Relaxed structures from a DFT study of these cases:
- bis(cyclopentadienyl)nickel adsorbed on a full inhibitor layer of aniline (bound by aniline → C6H6N* + ½ H2; 5.4 per nm²) on bare Cu(111)
- the reaction NiCp2 → C10H9Ni* + H* (by C-H scission; NiCp2 = bis(cyclopentadienyl)nickel) at a full inhibitor layer of aniline (bound by aniline → C6H6N* + ½ H2; 5.4 per nm²) on bare Cu(111)
- the reaction [C6H6N]* + NiCp2 → C5H5* + [C6H6N]Ni(C5H5) (NiCp2 = bis(cyclopentadienyl)nickel) at a full inhibitor layer of aniline (bound by aniline → C6H6N* + ½ H2; 5.4 per nm²) on bare Cu(111)
- bis(cyclopentadienyl)nickel adsorbed on a full inhibitor layer of aniline (bound by aniline → C6H6N* + ½ H2; 5.4 per nm²), less one molecule per cell, on bare Cu(111)
- the reaction NiCp2 → C10H9Ni* + H* (by C-H scission; NiCp2 = bis(cyclopentadienyl)nickel) at a full inhibitor layer of aniline (bound by aniline → C6H6N* + ½ H2; 5.4 per nm²), less one molecule per cell, on bare Cu(111)
- the reaction [C6H6N]* + NiCp2 → C5H5* + [C6H6N]Ni(C5H5) (NiCp2 = bis(cyclopentadienyl)nickel) at a full inhibitor layer of aniline (bound by aniline → C6H6N* + ½ H2; 5.4 per nm²), less one molecule per cell, on bare Cu(111)

They can include metastable forms and reference structures, such as a clean host or a free molecule. Learned potentials proposed many of the starting structures, and made any amorphous part.

A slab (C58Cu108H58N8Ni, net moment 2 μB), relaxed in r2SCAN+rVV10 with the first 54 atoms held:
233
Lattice="13.0813 0 0 -6.5407 11.3288 0 0 0 32.5" pbc="T T F"
Cu 2.907 0 6
Cu 7.267 0 6
Cu 11.628 0 6
Cu 0.727 1.259 6
Cu 5.087 1.259 6
Cu 9.448 1.259 6
Cu -1.454 2.518 6
Cu 2.907 2.518 6
Cu 7.267 2.518 6
Cu 0.727 3.776 6
Cu 5.087 3.776 6
Cu 9.448 3.776 6
Cu -1.454 5.035 6
Cu 2.907 5.035 6
Cu 7.267 5.035 6
Cu -3.634 6.294 6
Cu 0.727 6.294 6
Cu 5.087 6.294 6
Cu -1.454 7.553 6
Cu 2.907 7.553 6
Cu 7.267 7.553 6
Cu -3.634 8.811 6
Cu 0.727 8.811 6
Cu 5.087 8.811 6
Cu -5.814 10.07 6
Cu -1.453 10.07 6
Cu 2.907 10.07 6
Cu 1.454 0 8.056
Cu 5.814 0 8.056
Cu 10.174 0 8.056
Cu -0.727 1.259 8.056
Cu 3.634 1.259 8.056
Cu 7.994 1.259 8.056
Cu 1.454 2.518 8.056
Cu 5.814 2.518 8.056
Cu 10.174 2.518 8.056
Cu -0.727 3.776 8.056
Cu 3.634 3.776 8.056
Cu 7.994 3.776 8.056
Cu -2.907 5.035 8.056
Cu 1.454 5.035 8.056
Cu 5.814 5.035 8.056
Cu -0.727 6.294 8.056
Cu 3.634 6.294 8.056
Cu 7.994 6.294 8.056
Cu -2.907 7.553 8.056
Cu 1.454 7.553 8.056
Cu 5.814 7.553 8.056
Cu -5.087 8.811 8.056
Cu -0.727 8.811 8.056
Cu 3.634 8.811 8.056
Cu -2.907 10.07 8.056
Cu 1.454 10.07 8.056
Cu 5.814 10.07 8.056
Cu 8.681 0.002 10.064
Cu 6.528 1.209 10.089
Cu 2.173 1.283 10.136
Cu 10.898 1.256 10.097
Cu 4.347 2.501 10.085
Cu 8.716 2.523 10.084
Cu 6.49 3.748 10.091
Cu 10.895 3.747 10.087
Cu 2.183 3.781 10.109
Cu 0.015 5.046 10.077
Cu 4.327 5.007 10.133
Cu 8.747 4.998 10.131
Cu -2.226 6.279 10.096
Cu 2.192 6.319 10.123
Cu 6.561 6.275 10.087
Cu 0.023 7.546 10.131
Cu 4.368 7.541 10.08
Cu -2.194 8.792 10.073
Cu 2.173 8.799 10.079
Cu -0.041 10.043 10.131
Cu 4.386 10.039 10.066
Cu -4.354 10.053 10.113
Cu -6.519 11.319 10.095
Cu -2.228 11.304 10.126
Cu -0.022 2.475 10.154
Cu 8.719 7.544 10.157
Cu 6.538 8.746 10.169
Cu 7.258 4.927 12.044
Cu -1.436 5.041 12.022
Cu -1.444 7.499 12.043
Cu 2.918 10.157 11.979
Cu 11.631 0.006 12.062
Cu 5.085 1.215 12.062
Cu 9.415 1.224 12.081
Cu 7.255 2.443 12.061
Cu 0.714 3.762 12.069
Cu 5.123 6.25 12.052
Cu 3.031 7.664 12.135
Cu 7.26 10.014 12.076
Cu 2.827 0.074 12.19
Cu -1.452 2.531 12.227
Cu 2.958 2.613 12.166
Cu 5.114 3.741 12.235
Cu 9.429 3.665 12.234
Cu 2.846 5.167 12.183
Cu 0.702 6.301 12.238
Cu -3.616 8.789 12.178
Cu 0.793 8.798 12.175
Cu 5.154 8.819 12.241
Cu -1.552 10.029 12.159
Cu 0.675 11.303 12.234
Cu 0.69 1.241 12.27
Cu 9.433 6.22 12.253
Cu 7.276 7.436 12.301
N 3.958 3.329 13.82
N 10.768 3.314 13.841
N 1.885 6 13.825
N 3.903 8.597 13.79
N -2.628 9.37 13.845
N 0.547 10.05 13.766
N 1.828 0.746 13.86
H 7.186 4.29 13.895
N 8.352 6.763 13.906
H -2.323 4.318 14.034
H -1.494 6.886 14.021
H 3.416 9.474 13.984
H -0.352 9.608 13.964
H 2.284 1.609 14.149
H 3.505 4.204 14.082
H 2.326 6.891 14.052
H 7.185 9.631 14.118
H 5.16 0.905 14.207
H -3.062 10.233 14.167
H 0.704 3.601 14.251
H -4.317 7.616 14.279
H 11.586 0.78 14.357
H 5.144 6.252 14.369
H 8.35 0.964 14.528
C 7.554 4.641 14.867
C 1.52 0.058 15.043
C 4.316 2.72 15.034
C 8.125 5.911 14.998
C -1.691 7.383 14.978
C 4.298 8.121 15.05
C -2.274 8.656 15.004
C 1.072 10.339 15.043
C 4.918 1.462 15.117
C 10.902 2.692 15.091
C 1.546 5.425 15.055
C -5.615 10.121 15.056
C 11.365 1.379 15.241
C 0.955 4.164 15.155
C 4.911 6.88 15.233
C 8.21 0.238 15.328
H 6.966 2.806 15.787
C 7.399 3.784 15.943
H 0.401 8.48 15.88
H -0.909 5.732 16.086
C -1.358 6.714 16.146
C 0.853 9.439 16.095
H 3.583 9.879 16.056
C 4.036 3.389 16.235
H 3.561 4.36 16.199
H 10.275 4.442 16.154
C 1.831 6.114 16.246
H 2.285 7.096 16.196
H 6.782 8.468 16.218
C 4.038 8.905 16.184
C 7.226 9.453 16.246
C 1.855 0.629 16.281
C 5.235 0.908 16.35
H 2.335 1.597 16.3
C 10.647 3.431 16.254
C 8.491 6.304 16.297
C -2.518 9.219 16.267
H -2.982 10.194 16.324
H 0.234 2.63 16.444
C 0.681 3.61 16.394
H -4.157 7.284 16.447
H -0.835 11.267 16.391
C 11.598 0.855 16.502
C 5.22 6.432 16.509
C 8.509 0.581 16.638
H 5.69 5.467 16.626
H 5.441 11.178 16.589
H 8.917 1.559 16.839
C 7.785 4.184 17.216
C 8.324 5.453 17.381
C -1.588 7.297 17.387
C -2.175 8.556 17.435
C 1.164 9.784 17.399
C 4.956 1.583 17.532
C 4.347 2.83 17.463
C 10.88 2.902 17.513
C 1.552 5.556 17.482
C 4.341 8.449 17.455
C -5.546 10.048 17.466
C -4.96 11.307 17.472
C 11.373 1.61 17.649
C 0.976 4.295 17.568
C 4.931 7.203 17.631
C 1.715 11.03 17.683
H 7.678 3.501 18.051
H 0.965 9.072 18.194
H -1.315 6.768 18.293
H 4.115 9.084 18.306
H 1.842 0.462 18.407
H 4.098 3.374 18.367
H 10.684 3.517 18.386
H 8.648 5.779 18.363
H 1.792 6.119 18.378
H -2.381 9.034 18.387
H 7.316 9.542 18.396
H 5.21 1.137 18.487
H 0.752 3.843 18.528
H 11.581 1.19 18.626
H 5.178 6.838 18.621
H 1.943 11.318 18.703
H 7.736 7.595 19.093
H 5.939 4.588 19.154
C 6.016 4.543 20.229
C 7.71 7.672 20.169
H 8.021 3.608 20.539
H 5.724 8.621 20.547
H -3.433 6.752 20.787
H 4.109 5.479 20.916
C 6.642 8.208 20.94
C 7.119 4.026 20.962
C 8.716 7.221 21.066
C 5.053 5.015 21.162
Ni 6.891 6.121 21.406
C 6.839 4.181 22.348
C 6.988 8.086 22.314
C 8.269 7.476 22.392
C 5.562 4.792 22.471
H 7.49 3.899 23.162
H 6.376 8.387 23.151
H 8.803 7.234 23.299
H 5.072 5.056 23.397

A slab (C58Cu108H58N8Ni, net moment 2 μB), relaxed in r2SCAN+rVV10 with the first 54 atoms held:
233
Lattice="13.0813 0 0 -6.5407 11.3288 0 0 0 32.5" pbc="T T F"
Cu 2.907 0 6
Cu 7.267 0 6
Cu 11.628 0 6
Cu 0.727 1.259 6
Cu 5.087 1.259 6
Cu 9.448 1.259 6
Cu -1.454 2.518 6
Cu 2.907 2.518 6
Cu 7.267 2.518 6
Cu 0.727 3.776 6
Cu 5.087 3.776 6
Cu 9.448 3.776 6
Cu -1.454 5.035 6
Cu 2.907 5.035 6
Cu 7.267 5.035 6
Cu -3.634 6.294 6
Cu 0.727 6.294 6
Cu 5.087 6.294 6
Cu -1.454 7.553 6
Cu 2.907 7.553 6
Cu 7.267 7.553 6
Cu -3.634 8.811 6
Cu 0.727 8.811 6
Cu 5.087 8.811 6
Cu -5.814 10.07 6
Cu -1.453 10.07 6
Cu 2.907 10.07 6
Cu 1.454 0 8.056
Cu 5.814 0 8.056
Cu 10.174 0 8.056
Cu -0.727 1.259 8.056
Cu 3.634 1.259 8.056
Cu 7.994 1.259 8.056
Cu 1.454 2.518 8.056
Cu 5.814 2.518 8.056
Cu 10.174 2.518 8.056
Cu -0.727 3.776 8.056
Cu 3.634 3.776 8.056
Cu 7.994 3.776 8.056
Cu -2.907 5.035 8.056
Cu 1.454 5.035 8.056
Cu 5.814 5.035 8.056
Cu -0.727 6.294 8.056
Cu 3.634 6.294 8.056
Cu 7.994 6.294 8.056
Cu -2.907 7.553 8.056
Cu 1.454 7.553 8.056
Cu 5.814 7.553 8.056
Cu -5.087 8.811 8.056
Cu -0.727 8.811 8.056
Cu 3.634 8.811 8.056
Cu -2.907 10.07 8.056
Cu 1.454 10.07 8.056
Cu 5.814 10.07 8.056
Cu 8.681 0.004 10.064
Cu 6.528 1.212 10.09
Cu 2.172 1.283 10.142
Cu 10.898 1.257 10.098
Cu 4.347 2.502 10.088
Cu 8.715 2.523 10.085
Cu 10.894 3.747 10.089
Cu 2.183 3.78 10.112
Cu 6.489 3.75 10.094
Cu 0.016 5.045 10.078
Cu 4.326 5.006 10.136
Cu 8.745 4.998 10.132
Cu -2.226 6.279 10.095
Cu 2.192 6.318 10.124
Cu 6.56 6.275 10.089
Cu 0.024 7.547 10.134
Cu 4.369 7.541 10.079
Cu -2.193 8.792 10.071
Cu 2.171 8.8 10.08
Cu -0.04 10.045 10.132
Cu 4.386 10.04 10.064
Cu -4.353 10.056 10.115
Cu -6.518 11.321 10.097
Cu -2.229 11.307 10.127
Cu -0.022 2.475 10.158
Cu 8.72 7.544 10.155
Cu 6.539 8.747 10.167
Cu -1.434 5.04 12.021
Cu -1.444 7.501 12.042
Cu 2.918 10.16 11.976
Cu 11.632 0.007 12.062
Cu 5.084 1.217 12.065
Cu 9.416 1.226 12.083
Cu 7.254 2.447 12.064
Cu 0.715 3.762 12.072
Cu 7.256 4.928 12.052
Cu 5.122 6.249 12.055
Cu 3.025 7.662 12.13
Cu 7.262 10.015 12.076
Cu 2.825 0.078 12.203
Cu -1.452 2.531 12.232
Cu 2.959 2.611 12.175
Cu 5.115 3.741 12.246
Cu 9.428 3.664 12.235
Cu 2.845 5.164 12.186
Cu 9.435 6.215 12.248
Cu 0.702 6.303 12.241
Cu -3.617 8.789 12.173
Cu 0.789 8.803 12.183
Cu 5.153 8.818 12.231
Cu -1.554 10.031 12.151
Cu 0.678 11.311 12.233
Cu 0.691 1.241 12.284
Cu 7.276 7.435 12.298
N 3.962 3.32 13.834
N 10.761 3.308 13.845
N 1.884 5.996 13.828
N 3.89 8.603 13.768
N -2.622 9.368 13.836
N 0.544 10.069 13.766
N 1.82 0.749 13.886
H 7.27 4.257 13.935
N 8.371 6.761 13.898
H -2.328 4.313 14.035
H -1.513 6.869 14.009
H 3.404 9.481 13.963
H -0.365 9.646 13.962
H 3.505 4.194 14.092
H 2.326 6.886 14.055
H 7.136 9.655 14.098
H 5.193 0.909 14.232
H 2.277 1.609 14.182
H -3.056 10.229 14.163
H 0.708 3.593 14.25
H -4.302 7.622 14.256
H 11.595 0.782 14.372
H 5.107 6.246 14.359
H 8.332 0.986 14.554
C 7.588 4.652 14.907
C 4.322 2.717 15.049
C 8.139 5.934 15.008
C -1.688 7.375 14.965
C 4.284 8.13 15.03
C -2.257 8.654 14.993
C -5.635 10.112 15.045
C 1.073 10.348 15.044
C 1.514 0.042 15.057
C 4.939 1.465 15.139
C 10.894 2.691 15.098
C 1.546 5.418 15.057
C 0.958 4.155 15.155
C 4.884 6.883 15.218
C 8.203 0.247 15.344
C 11.367 1.382 15.255
H 6.99 2.849 15.885
H 0.418 8.472 15.855
C 7.41 3.838 16.013
H 3.598 9.906 16.021
H -0.916 5.719 16.073
C -1.35 6.707 16.132
C 0.864 9.431 16.084
C 4.029 3.385 16.248
H 3.544 4.351 16.206
H 10.249 4.442 16.156
C 1.83 6.107 16.249
H 2.283 7.089 16.199
H 6.769 8.428 16.163
C 4.038 8.927 16.158
C 7.222 9.407 16.215
C 1.858 0.578 16.309
C 10.63 3.434 16.258
C 8.48 6.375 16.298
C -2.479 9.227 16.254
H -2.932 10.206 16.31
C 5.255 0.919 16.376
H 2.339 1.546 16.354
H 0.242 2.617 16.441
C 0.686 3.598 16.393
H -4.176 7.361 16.421
H -0.806 11.283 16.424
C 11.605 0.863 16.518
C 5.188 6.441 16.497
H 5.646 5.471 16.62
H 5.456 11.189 16.609
C 8.511 0.571 16.657
H 8.915 1.55 16.87
C 7.752 4.294 17.281
C 8.279 5.573 17.413
C -1.561 7.298 17.373
C 4.337 8.476 17.431
C -2.13 8.565 17.421
C 1.186 9.756 17.39
C -5.516 9.952 17.449
C 4.34 2.835 17.479
C 10.875 2.912 17.517
C 1.554 5.545 17.484
C -4.936 11.214 17.484
C 4.962 1.594 17.556
C 0.981 4.282 17.568
C 4.908 7.223 17.613
C 11.374 1.623 17.661
C 1.733 10.999 17.689
H 7.608 3.658 18.145
H 1.005 9.027 18.173
H -1.284 6.77 18.278
H 4.125 9.118 18.279
H 1.882 0.342 18.429
H 4.076 3.385 18.376
H 10.681 3.528 18.387
H 8.552 5.956 18.391
H 1.798 6.103 18.382
H -2.314 9.053 18.372
H 7.375 9.394 18.359
H 5.217 1.151 18.511
H 0.761 3.828 18.527
H 11.582 1.212 18.643
H 5.14 6.86 18.607
H 1.98 11.264 18.711
H 5.845 4.637 19.168
H 8.653 2.237 19.484
C 5.814 4.711 20.243
H 9.874 4.498 20.286
C 8.762 2.572 20.504
H 6.936 6.598 20.639
H 4.693 2.877 20.845
C 9.415 3.761 20.928
C 6.393 5.748 21.022
C 5.208 3.781 21.13
Ni 7.337 3.861 21.531
H 7.726 0.976 21.67
C 8.279 1.903 21.66
C 9.339 3.823 22.345
C 6.144 5.46 22.391
C 5.413 4.244 22.458
C 8.636 2.675 22.797
H 9.734 4.612 22.967
H 6.468 6.052 23.233
H 5.081 3.753 23.359
H 8.403 2.438 23.824

A slab (C58Cu108H58N8Ni, net moment 2 μB), relaxed in r2SCAN+rVV10 with the first 54 atoms held:
233
Lattice="13.0813 0 0 -6.5407 11.3288 0 0 0 32.5" pbc="T T F"
Cu 2.907 0 6
Cu 7.267 0 6
Cu 11.628 0 6
Cu 0.727 1.259 6
Cu 5.087 1.259 6
Cu 9.448 1.259 6
Cu -1.454 2.518 6
Cu 2.907 2.518 6
Cu 7.267 2.518 6
Cu 0.727 3.776 6
Cu 5.087 3.776 6
Cu 9.448 3.776 6
Cu -1.454 5.035 6
Cu 2.907 5.035 6
Cu 7.267 5.035 6
Cu -3.634 6.294 6
Cu 0.727 6.294 6
Cu 5.087 6.294 6
Cu -1.454 7.553 6
Cu 2.907 7.553 6
Cu 7.267 7.553 6
Cu -3.634 8.811 6
Cu 0.727 8.811 6
Cu 5.087 8.811 6
Cu -5.814 10.07 6
Cu -1.453 10.07 6
Cu 2.907 10.07 6
Cu 1.454 0 8.056
Cu 5.814 0 8.056
Cu 10.174 0 8.056
Cu -0.727 1.259 8.056
Cu 3.634 1.259 8.056
Cu 7.994 1.259 8.056
Cu 1.454 2.518 8.056
Cu 5.814 2.518 8.056
Cu 10.174 2.518 8.056
Cu -0.727 3.776 8.056
Cu 3.634 3.776 8.056
Cu 7.994 3.776 8.056
Cu -2.907 5.035 8.056
Cu 1.454 5.035 8.056
Cu 5.814 5.035 8.056
Cu -0.727 6.294 8.056
Cu 3.634 6.294 8.056
Cu 7.994 6.294 8.056
Cu -2.907 7.553 8.056
Cu 1.454 7.553 8.056
Cu 5.814 7.553 8.056
Cu -5.087 8.811 8.056
Cu -0.727 8.811 8.056
Cu 3.634 8.811 8.056
Cu -2.907 10.07 8.056
Cu 1.454 10.07 8.056
Cu 5.814 10.07 8.056
Cu 8.694 0.053 10.114
Cu 6.533 1.213 10.087
Cu 10.879 1.248 10.093
Cu 2.177 1.276 10.149
Cu -0.017 2.466 10.144
Cu 4.347 2.502 10.083
Cu 8.729 2.538 10.107
Cu 6.5 3.743 10.086
Cu 10.887 3.747 10.09
Cu 2.188 3.777 10.11
Cu 0.011 5.043 10.084
Cu 4.324 5.001 10.131
Cu 8.739 4.997 10.11
Cu -2.233 6.26 10.099
Cu 2.187 6.318 10.127
Cu 6.553 6.274 10.075
Cu 0.027 7.546 10.13
Cu 4.362 7.539 10.077
Cu -2.189 8.783 10.065
Cu 2.173 8.81 10.08
Cu -4.345 10.047 10.119
Cu -0.025 10.049 10.121
Cu 4.381 10.041 10.064
Cu -6.514 11.319 10.094
Cu -2.227 11.306 10.119
Cu 8.724 7.54 10.153
Cu 6.533 8.745 10.157
Cu 7.244 2.446 12.04
Cu 7.237 4.935 12.012
Cu -1.448 5.005 12.042
Cu 5.107 6.248 12.046
Cu -1.445 7.475 12.031
Cu 2.92 10.181 11.979
Cu 5.118 11.306 12.046
Cu 5.085 1.201 12.058
Cu 0.711 3.745 12.057
Cu 3.013 7.668 12.129
Cu -1.551 10.024 12.114
Cu 7.272 9.993 12.07
Cu 2.84 0.046 12.213
Cu 9.448 1.304 12.223
Cu -1.423 2.517 12.154
Cu 2.966 2.598 12.172
Cu 2.846 5.153 12.181
Cu 9.427 6.186 12.215
Cu 0.703 6.289 12.248
Cu 7.271 7.43 12.25
Cu -3.599 8.773 12.191
Cu 0.776 8.795 12.175
Cu 5.145 8.808 12.235
Cu 0.714 1.218 12.292
Cu 5.12 3.732 12.25
Cu 0.693 11.311 12.25
H 9.797 3.44 13.526
N 10.274 2.54 13.56
N 3.978 3.271 13.849
N 1.898 5.975 13.843
N 3.878 8.585 13.794
N 0.506 10.036 13.773
N 1.843 0.714 13.911
H 7.489 4.083 13.868
N 8.347 6.657 13.905
N -2.683 9.223 13.949
H -0.412 9.621 13.948
H -1.644 6.711 14.027
H 3.394 9.462 13.994
H 3.529 4.146 14.115
H 2.333 6.862 14.087
H 7.047 9.685 14.121
H 5.167 0.835 14.21
H 2.316 1.567 14.203
H 0.744 3.56 14.152
H 5.079 6.216 14.31
H 8.695 7.546 14.259
H -3.078 10.104 14.271
H 11.396 0.276 14.477
H 8.29 0.903 14.643
C 10.685 2.274 14.868
C 7.649 4.515 14.865
C 1.57 5.351 15.044
C 8.069 5.846 14.981
C -1.738 7.216 14.991
C 4.257 8.079 15.04
C 1.528 0.013 15.077
C 4.933 1.385 15.125
C 4.339 2.651 15.052
C 0.983 4.083 15.083
C -2.303 8.505 15.059
C -5.683 10.112 15.066
C 1.039 10.255 15.058
C 11.249 1.045 15.237
C 4.856 6.825 15.19
C 8.163 0.144 15.41
H 10.143 4.212 15.591
H 7.111 2.677 15.807
H 0.448 8.328 15.78
C 10.535 3.238 15.875
C 7.44 3.696 15.966
H -0.745 5.613 16.01
C -1.266 6.556 16.126
C 0.856 9.29 16.058
H 3.571 9.816 16.099
H 3.584 4.271 16.239
H 6.589 8.495 16.181
C 4.007 8.831 16.199
C 7.133 9.426 16.238
C 1.907 0.518 16.335
H 0.245 2.486 16.27
C 4.065 3.304 16.265
C 0.691 3.467 16.284
C 1.845 5.979 16.273
C 8.205 6.341 16.315
H 2.301 6.96 16.278
C 5.238 0.814 16.353
H 2.427 1.465 16.384
C -2.468 9.057 16.357
H -2.946 10.024 16.449
H -0.847 11.165 16.384
H 5.584 5.351 16.54
C 5.148 6.334 16.451
H 8.287 7.416 16.456
C 11.581 0.781 16.556
C 8.464 0.419 16.736
H 5.456 11.145 16.81
H 8.87 1.387 16.993
Cu -3.046 6.018 17.081
C 10.859 2.966 17.193
C 7.641 4.158 17.259
C 8.009 5.498 17.439
C -1.383 7.151 17.411
C 1.166 9.568 17.379
C 4.978 1.481 17.544
C 4.386 2.738 17.487
C 0.969 4.092 17.497
C 1.551 5.355 17.477
C 4.303 8.335 17.457
C -2.013 8.417 17.486
C -5.566 9.937 17.476
C -4.913 11.165 17.509
C 11.372 1.727 17.554
C 4.871 7.074 17.596
C 1.687 10.809 17.732
H 10.716 3.735 17.946
H 7.463 3.507 18.105
H 1.012 8.801 18.131
H -0.846 6.737 18.256
H 4.09 8.947 18.326
H 4.156 3.286 18.395
H 0.742 3.592 18.432
H 1.796 5.866 18.404
H 7.974 5.938 18.432
H -2.116 8.91 18.447
H 7.277 9.402 18.388
H 1.935 0.273 18.454
H 5.229 1.019 18.492
H 11.628 1.51 18.585
H 5.095 6.666 18.576
H 1.922 11.039 18.765
H -4.054 7.842 19.234
H -1.483 4.928 19.58
H 9.212 3.686 19.751
C -4.177 7.733 20.301
C -2.02 4.699 20.488
H 6.941 6.686 20.488
C 9.805 4.042 20.579
C 7.803 7.13 20.962
H -2.321 8.679 21.109
C -3.263 8.184 21.29
Ni -3.462 6.03 21.459
C -1.58 4.993 21.807
C 9.469 3.931 21.955
H -0.665 5.5 22.07
H 8.57 3.489 22.354
C 8.032 7.211 22.361
C -3.804 7.863 22.565
C -2.563 4.516 22.713
H 7.384 6.827 23.133
H -3.341 8.062 23.518
H -2.528 4.598 23.788

A slab (C52Cu108H52N7Ni, net moment 1.9 μB), relaxed in r2SCAN+rVV10 with the first 54 atoms held:
220
Lattice="13.0813 0 0 -6.5407 11.3288 0 0 0 30" pbc="T T F"
Cu 2.907 0 6
Cu 7.267 0 6
Cu 11.628 0 6
Cu 0.727 1.259 6
Cu 5.087 1.259 6
Cu 9.448 1.259 6
Cu -1.454 2.518 6
Cu 2.907 2.518 6
Cu 7.267 2.518 6
Cu 0.727 3.776 6
Cu 5.087 3.776 6
Cu 9.448 3.776 6
Cu -1.454 5.035 6
Cu 2.907 5.035 6
Cu 7.267 5.035 6
Cu -3.634 6.294 6
Cu 0.727 6.294 6
Cu 5.087 6.294 6
Cu -1.454 7.553 6
Cu 2.907 7.553 6
Cu 7.267 7.553 6
Cu -3.634 8.811 6
Cu 0.727 8.811 6
Cu 5.087 8.811 6
Cu -5.814 10.07 6
Cu -1.453 10.07 6
Cu 2.907 10.07 6
Cu 1.454 0 8.056
Cu 5.814 0 8.056
Cu 10.174 0 8.056
Cu -0.727 1.259 8.056
Cu 3.634 1.259 8.056
Cu 7.994 1.259 8.056
Cu 1.454 2.518 8.056
Cu 5.814 2.518 8.056
Cu 10.174 2.518 8.056
Cu -0.727 3.776 8.056
Cu 3.634 3.776 8.056
Cu 7.994 3.776 8.056
Cu -2.907 5.035 8.056
Cu 1.454 5.035 8.056
Cu 5.814 5.035 8.056
Cu -0.727 6.294 8.056
Cu 3.634 6.294 8.056
Cu 7.994 6.294 8.056
Cu -2.907 7.553 8.056
Cu 1.454 7.553 8.056
Cu 5.814 7.553 8.056
Cu -5.087 8.811 8.056
Cu -0.727 8.811 8.056
Cu 3.634 8.811 8.056
Cu -2.907 10.07 8.056
Cu 1.454 10.07 8.056
Cu 5.814 10.07 8.056
Cu 8.684 -0.001 10.068
Cu 6.533 1.21 10.096
Cu 10.893 1.233 10.073
Cu 2.176 1.28 10.14
Cu 0 2.476 10.114
Cu 4.346 2.501 10.089
Cu 8.712 2.515 10.064
Cu 6.488 3.75 10.097
Cu 2.175 3.779 10.115
Cu 10.906 3.754 10.071
Cu 4.32 5.002 10.139
Cu 8.73 5.029 10.091
Cu 0.006 5.054 10.093
Cu -2.216 6.279 10.108
Cu 2.188 6.318 10.128
Cu 6.553 6.28 10.089
Cu 4.363 7.538 10.081
Cu 0.026 7.552 10.148
Cu -2.186 8.791 10.081
Cu 2.172 8.802 10.092
Cu -0.034 10.048 10.144
Cu 4.388 10.035 10.076
Cu -4.352 10.057 10.113
Cu -6.521 11.319 10.099
Cu -2.224 11.302 10.13
Cu -4.356 7.553 10.16
Cu 6.538 8.746 10.163
Cu 7.257 4.939 12.042
Cu 2.93 10.161 11.991
Cu 11.626 0.004 12.087
Cu 5.098 1.216 12.063
Cu 9.451 1.268 12.089
Cu 7.285 2.46 12.062
Cu 11.603 2.489 12.123
Cu 0.673 3.738 12.067
Cu 9.466 3.725 12.096
Cu -1.477 4.984 12.086
Cu 5.113 6.239 12.054
Cu -1.436 7.492 12.062
Cu 3.011 7.644 12.143
Cu 7.255 10.012 12.07
Cu 2.82 0.083 12.193
Cu 2.96 2.607 12.174
Cu 2.814 5.135 12.185
Cu 9.458 6.231 12.244
Cu 0.684 6.295 12.242
Cu -3.605 8.806 12.183
Cu 0.789 8.816 12.215
Cu 5.15 8.8 12.236
Cu -1.524 10.029 12.169
Cu 0.706 11.318 12.241
Cu 0.672 1.249 12.277
Cu 5.12 3.735 12.256
Cu 7.289 7.43 12.293
N 3.966 3.321 13.843
H 7.725 4.137 13.85
N 1.806 5.904 13.843
N 3.942 8.446 13.793
N -2.605 9.464 13.831
N 0.671 10.125 13.83
N 1.821 0.762 13.862
N 8.425 6.77 13.89
H 3.48 4.176 14.11
H 2.298 6.755 14.108
H -1.558 6.95 14.079
H 3.483 9.319 14.052
H 7.248 9.611 14.064
H -0.233 9.742 14.104
H -3.037 10.336 14.131
H 5.452 1.054 14.191
H 2.268 1.625 14.167
H 0.328 3.641 14.154
H 5.178 6.041 14.184
H 8.992 0.762 14.295
H -4.303 7.65 14.26
C 7.927 4.556 14.844
C 1.439 0.082 15.029
C 4.344 2.707 15.048
C 1.38 5.315 15.041
C 8.289 5.9 14.981
C -1.703 7.495 15.018
C 4.351 7.869 15.005
C -2.25 8.784 15.01
C -5.653 10.127 15.014
C 1.35 10.391 15.03
C 5.097 1.531 15.109
C 0.641 4.128 15.083
C 4.958 6.614 15.09
C 8.778 0.137 15.163
H 7.516 2.674 15.772
C 7.811 3.704 15.931
H 6.745 8.446 16.133
H 0.391 8.783 16.094
H 3.742 9.575 16.141
H 3.358 4.193 16.245
H -1.028 5.833 16.175
C -1.397 6.848 16.205
C 4.137 8.573 16.197
C 7.133 9.453 16.187
C 1.054 9.636 16.18
C 1.663 0.672 16.282
C 5.438 0.97 16.331
H 2.11 1.657 16.328
H -0.309 2.642 16.29
C 3.946 3.286 16.264
C 0.268 3.559 16.292
C 1.712 5.923 16.264
C 5.306 6.079 16.32
C 8.543 6.355 16.285
H 2.266 6.855 16.259
C -2.474 9.397 16.254
H -2.921 10.383 16.283
H 6.024 0.064 16.354
C 9.31 0.476 16.4
H 5.788 5.115 16.357
H -4.242 7.386 16.436
H 9.984 1.323 16.465
C 8.05 4.179 17.216
C 8.423 5.51 17.376
C -1.585 7.486 17.427
C 4.451 8.022 17.427
C -2.13 8.765 17.44
C 1.559 10.002 17.416
C -5.733 10.056 17.422
C 1.34 0.011 17.458
C 5.041 1.557 17.527
C 4.295 2.729 17.482
C 0.644 4.145 17.498
C 1.36 5.337 17.469
C 5.036 6.764 17.5
C 2.417 11.093 17.541
H 10.357 3.097 17.782
H 7.95 3.521 18.07
H -1.324 6.978 18.348
H 4.259 8.599 18.325
H 1.286 9.416 18.288
H 7.115 9.52 18.335
H 1.527 0.506 18.405
H 3.966 3.214 18.395
H 0.372 3.684 18.439
H 1.651 5.823 18.394
H 8.618 5.908 18.367
H -2.307 9.282 18.377
H 9.358 0.052 18.504
H 5.304 1.098 18.473
H 5.305 6.324 18.454
H 11.642 0.913 18.728
C 10.883 3.015 18.72
C 11.558 1.87 19.222
H 7.492 1.498 19.338
H -2.476 5.053 19.578
C -2.064 4.06 19.673
C 7.913 1.711 20.31
C -0.973 2.208 20.489
Ni 9.94 2.431 20.568
H 7.415 3.866 20.613
C -1.305 3.562 20.767
H 2.313 11.096 20.885
C 7.875 2.961 20.984
C 8.64 0.799 21.122
H -0.422 1.544 21.138
H -1.049 4.106 21.663
C 8.577 2.823 22.21
C 9.052 1.486 22.296
H 8.745 3.603 22.938
H 9.636 1.071 23.103
